Calculated properties

r²SCAN gives rhombohedral In4Al3As4P3 [R3m, #160] an electron band mass of 0.09 m_0.